Crystal  Space group  Case  Theory  Remark  Result
the aqueous cleavage of the B-O bond of B(OH)2-OSi(OH)3 (a cluster model of borosilicate glass) by H3PO4  -  no further explicit waters, etchant at 1 mol/L, an alternative to the lowest path found, associative path  LC-ωPBE-D3(BJ)/SMD//B3LYP-D4  this method missed its lab check  Gibbs free energy of activation ΔG‡ at 25 °C for the greatest climb from the reactants or any previously reached minimum 50.0 kJ/mol
HfO$_{2}$ on Al$_{2}$O$_{3}$ (both amorphous)  -  O atom (bonded to 1 Al at 1.70 Å and 1 Hf at 1.90 Å with an angle of 148°; 5.2 Å from the defect's centre; 0.6 Å into the amorphous Al2O3 from the interface) at interstitial H (charge -1; 0.1 Å into the amorphous HfO2 from the interface) in a stack  HSE06 ΔSCF  atoms' shifts narrowly missed their lab check; one small model of the interface; includes a wider rearrangement of the stack  O 1s core-level shift with respect to the mean binding energy in the interior of a-Al$_{2}$O$_{3}$ without the defect -0.76 eV
monoclinic HfO$_{2}$  -  W$_{Hf}$–Si$_{Hf}$ complex, charge -2, spin 1, about C1 symmetry, nucleus: W with 6 O at 2.02 to 2.24 Å, part of the defect and with the most spin  DFT-HSE06  transition-metal guests' couplings missed their lab check; may be spin-contaminated; much of the isotropic part may be the PAW potential's error; the PAW potential made test molecules' isotropic parts too large; the orbital term is left out, and may be large; the isotropic part lacks core polarization; in a test radical the isotropic part was over 25% off the all-electron value  principal ¹⁸³W hyperfine coupling constant (smallest in magnitude) -251 MHz; intermediate-magnitude principal value of A(¹⁸³W) -257 MHz; largest-magnitude principal value of the ¹⁸³W hyperfine tensor -261 MHz
Co cluster of 6 atoms on β-Si$_{3}$N$_{4}$(10$\bar{1}$0) carrying 4.5 NH$_{2}$/nm² and 4.5 NH/nm²  -  lowest-lying isomer found, unreacted with the support  rev-vdW-DF2  the same calculation in r2SCAN+rVV10 missed its lab check; may include a change of the surface itself; an atom lies within the surface; rests on an intact structure that is metastable against reacting with the surface  energy to remove one atom from the cluster as an isolated adatom 2.87 eV
Sc/W co-doped orthorhombic Pbcn Hf$_{0.5}$Zr$_{0.5}$O$_{2}$ with 12.5% Sc and 6.25% W on the cation sites  -  σ = 0, single SQS configuration, Hf$_{13}$Zr$_{13}$Sc$_{4}$W$_{2}$O$_{64}$  HSE06 on r2SCAN+rVV10 geometries  not checked against measurements  E − E_Pca2_1 -18.3 meV per formula unit
2H-AlN  -  point defect Li$_{Al}$, charge -1, spin 1/2, about C3v symmetry, nucleus: Li with 4 N at 1.95 to 2.37 Å, part of the defect, 2.37 Å from the atom with the most spin  PBEsol on HSE06 geometries  -  contact hyperfine coupling to the lithium-7 nucleus 2.30 MHz; ⁷Li dipolar hyperfine coupling T (A∥ = a$_{iso}$ + 2T) 1.61 MHz; quadrupole coupling constant χ(⁷Li) -0.35 MHz; integrated spin magnetization in the atom's Voronoi volume 0.019 electrons
hydrolysis of the Ga–As bond in the GaAs cluster model Ga(OH)$_{2}$(H$_{2}$O)-AsH$_{2}$ by H2O in aqueous solution  -  neat H₂O, hydrolytic route, 3 added explicit H₂O  ωB97M-V/SMD//B3LYP-D4  this method missed its lab check; the metal has fewer neighbors than in many solids, so may react far more easily than its film; the metal may hold too few waters; ωB97M-V's barriers on metals are below measured ones  Gibbs free energy of activation ΔG‡ at 25 °C for the greatest climb from the reactants or any previously reached minimum 77.1 kJ/mol; log10 k (Eyring, per bond, k in s⁻¹, 25 °C, pure water) -0.7
amorphous In-Ga-Zn oxide (In:Ga:Zn = 4:1:1)  -  O atom (bonded to 3 In; to 4 In without the defect; 3.08 Å from the defect) at an O vacancy holding one H (charge -1; as H on metal; the missing O was bonded to 2 In, 1 Ga and 1 Zn; nearest metals In at 1.7 Å, Ga at 1.8 Å, Zn at 2.3 Å, In at 2.5 Å and Zn at 3.8 Å)  LAK on r2SCAN geometries  such values missed their lab check; a learned potential made the glass; metals trap two of the electrons, and in HSE06 such forms are almost never as stable as charge +1  ¹⁷O quadrupolar coupling constant C_Q 1.61 MHz
C-type Y$_{2}$O$_{3}$  -  H$_{i}$–Si$_{Y}$ complex, charge +1, spin 1/2, on the Y site with 6 O at a mean 2.28 Å, about C1 symmetry, nucleus: Si with 3 O at 1.66 to 1.67 Å, part of the defect and with the most spin  r2SCAN on HSE06 geometries  this charge is never the stable one; the isotropic part lacks core polarization  isotropic part of the ²⁹Si hyperfine tensor -868 MHz; axial spin-dipolar term b of the ²⁹Si A-tensor (A∥ = a$_{iso}$ + 2b) -48.1 MHz
Si-I  -  Se$_{Si}$–Sb$_{Si}$ complex, minimum-energy configuration at every charge state  DFT-HSE06  -  relaxation volume of the defect with charge +1, electron chemical potential at the VBM 15.5 Å³; defect relaxation volume in charge state +1 at E$_{F}$ = E$_{CBM}$ 12.7 Å³; strain derivative of the defect formation energy, dE_f/dε, for biaxial tension in the (001) plane, q = +1, E$_{F}$ at the VBM -119 meV/%; dE_f/dε for uniaxial stress ∥ [110] (ε > 0 in tension, q = +1, E$_{F}$ = E$_{VBM}$, min. over orientations) -93 meV/%; max. dE_f/dε over orientations (uniaxial stress ∥ [110], tensile ε > 0, q = +1, E$_{F}$ = E$_{VBM}$) -19 meV/%
Si dangling bond (backed by two Si and one O) with added NH2 near the interface of HfO2/SiO2 on Si(001)  -  0.5 Å from the bottom SiO$_{2}$/Si(001) interface (interface 4), on the Si side  HISS  one site in one model; the site was built around H, so may be tight; a lower structure may be missing; its depth differs with its charge; not checked against measurements  NH$_{2}$-radical binding energy (bound if >0), q = 0 before and after binding 4.37 eV; energy released on binding a free NH$_{2}$ radical, E$_{F}$ at the VBM of Si 4.02 eV; energy to remove the bound NH$_{2}$ as a free radical, with E$_{F}$ at mid-gap of Si 4.37 eV; binding energy (positive if bound) relative to a free NH$_{2}$ radical, Fermi level at the CBM of Si 4.37 eV
α-cristobalite SiO$_{2}$(101) at a coverage of 4.9 F/nm²  -  one impact of a neutral 25 eV Ar atom, incidence ⊥ surface, F 0.67 Å off the incident axis at height 0.9 Å, Si 1.21 Å off it at depth 0.6 Å, slab T = 0 K, depth from the top host atom (+ below, − above)  r2SCAN molecular dynamics  one trajectory, not a mean  instantaneous projectile kinetic energy (t = 1.2 fs) 25.00 eV; instantaneous projectile kinetic energy (t = 7.1 fs) 24.85 eV; instantaneous projectile kinetic energy (t = 13 fs) 23.23 eV; instantaneous projectile kinetic energy (t = 20.4 fs) 12.84 eV; instantaneous projectile kinetic energy (t = 31.6 fs) 7.28 eV; instantaneous projectile kinetic energy (t = 42.7 fs) 6.88 eV
Mo1 P1  P$\bar{6}$m2, hexagonal  point defect Pt$_{i}$  DFT-r2SCAN  -  partial charge on platinum from Bader analysis -1.24 e; Pt magnetic moment 0 μB; relaxation volume 23.6 Å³; shortest Pt-P interatomic distance 2.16 Å; shortest Pt-Mo interatomic distance 2.63 Å
3C-SiC  -  point defect W$_{Si}$, total spin moment of 0 μB in the +2 charge state and 1 μB in the +1 charge state  HISS  such barriers missed their lab check, and real ones can be far lower  electron capture barrier from Marcus theory (initial charge state +2) 0.89 eV; height of the crossing point above the initial-state minimum in the configuration coordinate diagram, hole capture at q = +1 0.53 eV; Marcus activation energy for hole capture by the defect in charge state +1 0.52 eV
free-standing (001) slab of polar orthorhombic (Pca21) HfO$_{2}$ with 6 cation layers  -  c polar, 52 Å² 1×2 cell, 2 × (OH⁻ on the P+ surface, H⁺ on the P− surface), 2 Lu replacing Hf in the outermost cation layer at P−, 1 oxygen vacancy per cell  one-shot HSE06 on r2SCAN+rVV10 orbitals and geometries  the same calculation in r2SCAN+rVV10 missed its lab check; includes a rearrangement of a face with the dopants in the middle  energy change on moving Lu from the film's middle to the site, negative if favorable -0.112 eV per Lu
solid Lu(C9H19N2)(C5Me5)2 (C9H19N2 has SMILES CCC(=NC(C)C)[N-]C(C)C)  -  molecular crystal, P21/c symmetry, primitive-cell Z = 4, hypothetical structure with the Y analogue as template  rev-vdW-DF2  this method missed its lab check on differences between like compounds; this functional's sublimation energies depend on the pseudopotentials  ΔE$_{sub}$ (static, no vibrations) 153.5 kJ/mol; Δ$_{sub}$H at 298 K (approximated by static Δ$_{sub}$E − 2RT) 148.5 kJ/mol; cohesive energy of the crystal relative to unrelaxed molecules 158.4 kJ/mol; energy of the gas-phase optimised molecule relative to the isolated molecule in its crystal conformation -4.9 kJ/mol
non-crystalline Ta$_{2}$O$_{5}$ carrying 4.7 OH per nm² of surface  -  N atom (in C5H16NSi, which has no bond to the surface; bonded to H, 2 C and Si; donating an H bond to O) of reacted SiMe3(NMe2) (turned into C5H16NSi (with H from the slab, with no bond to the surface)), adsorbed at a surface density of 0.79 × 10¹⁴ per cm²  r2SCAN on r2SCAN+rVV10 geometries  one small patch, and a learned potential made the glass; the surface is metastable, as it has a lower form; other products may be lower  Bader charge on N in the ground state -1.46 e; Bader charge on core-ionised N, counting the hole's positive charge -1.33 e; adsorbate's uptake of Bader electrons in response to core ionisation (overstates the charge transfer) 0.11
Nb1 P1  I4$_{1}$md, tetragonal  freestanding [100]-oriented nanowire, 1.71 nm in diameter,, longitudinal transport at 300 K, one 48-atom Nb$_{24}$P$_{24}$ unit per period  PBEsol on rescaled r2SCAN geometries  not checked against measurements; another spin state competes  ballistic conductance 6.54 G₀; area-normalized ballistic conductance 0.224 ×10¹⁵ S/m²; per-area ballistic conductance ratio (G/A)/(G/A)_bulk 3.47; relative conductivity σ/σ$_{bulk}$ (constant-τ approximation, same τ for both) 1.03; relative contribution of the majority spin channel to the total ballistic conductance 57 %
anatase TiO2 (I41/amd) with F on 0.781% of the O sites (4.6×10²⁰ cm⁻³)  -  periodic array of neutral dopants, at the undoped r2SCAN lattice, no spin-orbit coupling  LAK on r2SCAN geometries  not checked against measurements  v$_{doped}$/v$_{undoped}$ (band velocity at the Fermi surface, supercell folding corrected) 0.98; spectral weight of the unfolded band at the Fermi surface 99 %; proportion of the band's wavefunction weight on F sites at E = E$_{F}$ 0.0 %; site-projected band weight at the Fermi surface (replaced atom, before doping) 0.0 %
TiI4* → TiI3* + I* over Al-terminated Al3Ti(110) in the presence of 3.6 CH3CH(CH2)CH3 per nm²  -  1.4 nm² cell  harmonic transition-state theory on RPBE//rev-vdW-DF2  any barrier to entering the layer is left out; may be too fast, as any rise to the separated fragments isn't counted  common logarithm of the reaction probability per surface collision from the gas phase at 300 °C, layer blocking not included -19.6
hydroxylated wurtzite ZnO(0001), with 5.6 bridging OH per nm²  -  N atom (bonded to H and 2 C, and to Zn of the surface; donating an H bond to O) of intact adsorbed HNMe2, coverage 0.92 per nm²  HSE06 ΔSCF on r2SCAN+rVV10 geometries  not checked against measurements; the slab has an unscreened polarization field; a bond of the surface opens  core-level N 1s binding-energy shift relative to N bonded to H and 2 C in gaseous HNMe2 -1.46 eV
Hf1 O4 Zr1  Pc, monoclinic  C$_{O}$–C$_{O}$ complex, polar orthorhombic phase, Hf and Zr in alternate (001) planes, charge -1, spin 1/2, on the O site with 2 Hf and 2 Zr at a mean 2.19 Å and the O site with 2 Hf and 2 Zr at a mean 2.19 Å, about C1 symmetry, nucleus: Zr with 6 O at 2.04 to 2.76 Å and 2 C at 2.17 to 2.21 Å, 2.21 Å from the atom with the most spin  PBEsol on HSE06 geometries  not checked against measurements; this charge is never the stable one  ⁹¹Zr nuclear quadrupole coupling constant (NQCC) 72.4 MHz
adsorbate-free α-Al$_{2}$O$_{3}$(1$\bar{1}$02)  -  ordered monolayer of the thiol C6H6S (R-SH → RS* + H*, R = phenyl, H* on a surface anion), molecules packed at 2.74 per nm², 2 to a cell  BEEF-vdW on rev-vdW-DF2 geometries  not checked against measurements  energy change per molecule on reaction of the gas with the uncoated surface (negative if energy is released) -1.33 eV
boron interfacial diffusion at the coincidence-lattice interface of W(110) against N-terminated TiN(111)  -  coincidence-site match of 14:13 surface cells, θ = 0.8°, TiN strain 0.8%, -2.2%  RPBE  the same calculation in r2SCAN missed its lab check; an idealized interface  energy difference between substitutional B and the most stable state of B there 0.48 eV; energy of interstitial B above the most favourable B configuration there 0.00 eV